LAK on r2SCAN geometries gives a Zn atom (neighbours O at 1.85, 1.86 and 2.00 Å; nearest metal Ga at 3.13 Å; 4.3 Å from the defect) at interstitial H (charge 0; as H on metal; nearest metals In at 1.8 Å, Ga at 3.0 Å, Ga at 3.6 Å, Zn at 3.6 Å and Zn at 4.3 Å) in amorphous InGaZnO4 of low density (4.75 g/cm³) (remark: a learned potential made the glass; the structure isn't a minimum in HSE06; the isotropic part lacks core polarization; this form is never the stable one in HSE06) a ⁶⁷Zn Fermi contact coupling constant of -14.4 MHz, a ⁶⁷Zn hyperfine principal value (smallest in magnitude) of -10.7 MHz, a ⁶⁷Zn hyperfine principal value (intermediate in magnitude) of -13.3 MHz and a largest-magnitude principal component of the zinc-67 hyperfine interaction of -19.3 MHz.

r²SCAN predicts that a Zn atom (neighbours O at 1.93, 1.95, 1.96 and 2.00 Å; nearest metal Ga at 2.96 Å; 2.84 Å from the defect) at an O vacancy (charge +1; the missing O was bonded to 1 Ga and 2 Zn; nearest metals Ga at 1.8 Å, Zn at 1.9 Å, Zn at 2.6 Å, Zn at 2.8 Å and Zn at 2.9 Å) in a-Ga-Zn-O (cation ratio Ga:Zn = 1:5) (remark: not checked against measurements; a learned potential made the glass; the isotropic part lacks core polarization; this form is never the stable one in HSE06) has a ⁶⁷Zn Fermi contact coupling constant of -9.0 MHz, a ⁶⁷Zn hyperfine principal value (smallest in magnitude) of -8.4 MHz, a ⁶⁷Zn hyperfine principal value (intermediate in magnitude) of -9.1 MHz and a largest-magnitude principal component of the zinc-67 hyperfine interaction of -9.5 MHz.